Simulation summary

- Hg$_2$SSe (P3m1, #156): LDA enthalpy of formation -0.2 eV/atom
- PbTi$_2$SnO$_6$ (P4/mmm, #123): PBE enthalpy of formation -2.2 eV/atom
- HfTaCSi (R3m, #160): PBEsol enthalpy of formation -0.6 eV/atom
- Ti$_8$Al$_2$C$_3$N$_3$ (P$\bar{3}$m1, #164): PBEsol enthalpy of formation -1.4 eV/atom
- Al$_2$B$_2$N$_3$P (R3m, #160): LDA (remark: doubtful: it includes the strain energy of another functional's geometry) enthalpy of formation -1.0 eV/atom
- BaAlGaO3Br2 (P-62c): AM05 (remark: doubtful: it includes the strain energy of another functional's geometry) enthalpy of formation -2.1 eV/atom
- AuCo$_2$Sn (P$\bar{6}$m2, #187), ferromagnetic order: LDA (remark: doubtful: it includes the strain energy of another functional's geometry) enthalpy of formation 0.3 eV/atom
- HgZnS$_2$ (P3m1, #156): WC (remark: doubtful: it includes the strain energy of another functional's geometry) enthalpy of formation -0.5 eV/atom
- Zn2AsBr (P3m1): MACE-MPA-0 (machine-learned potential) enthalpy of formation -0.4 eV/atom
- Ba3Ti2PbO9 (Amm2): r2SCAN (remark: doubtful: it includes the strain energy of another functional's geometry) enthalpy of formation -2.9 eV/atom
- LiBeAs (P4/nmm, #129): PET-OMat-S (machine-learned potential) enthalpy of formation -0.5 eV/atom
- Zn2SnSiO6 (P21/c): SevenNet-0 (machine-learned potential) enthalpy of formation -1.8 eV/atom
- Ta3Zr2N5 (R-3m): PBEsol (remark: doubtful: it includes the strain energy of another functional's geometry) enthalpy of formation -1.7 eV/atom
- VMgAs (Fmm2, #42): PBE (remark: doubtful: it includes the strain energy of another functional's geometry) enthalpy of formation -0.1 eV/atom
- GeSi5 (P3m1): PBE enthalpy of formation 0.0 eV/atom
- NiCoB$_2$ (P2$_1$/m, #11): PET-OMat-S (machine-learned potential) enthalpy of formation -0.3 eV/atom
- GePdO$_2$ (P4/mmm, #123): PBE enthalpy of formation -0.3 eV/atom
- Ru$_4$IrNi$_3$ (Fmm2, #42): PET-OMat-S (machine-learned potential) enthalpy of formation 0.1 eV/atom
- Mg$_2$SiO$_4$ (P$\bar{3}$m1, #164): MACE-MPA-0 (machine-learned potential) enthalpy of formation -2.6 eV/atom [experiment: Mg2SiO4 (Pnma): formation enthalpy -512.6 kcal/mol (298 K)]
- TiMoRu$_2$ (P4/mmm, #123): PBE enthalpy of formation -0.3 eV/atom
- CsPbI$_2$Br (Pmmm, #47), initialized in the P21/m phase: revPBE+D3(BJ) enthalpy of formation -1.4 eV/atom
- MgCuO2 (Pm): PBE enthalpy of formation -1.5 eV/atom
- Ga$_2$Al$_3$AsSb$_4$ (Imm2, #44): rSCAN (remark: doubtful: it includes the strain energy of another functional's geometry) enthalpy of formation -0.3 eV/atom
- PbHgSe$_2$ (P3m1, #156): PET-MAD-S 1.6 (machine-learned potential) (remark: doubtful: it includes the strain energy of another functional's geometry) enthalpy of formation -0.3 eV/atom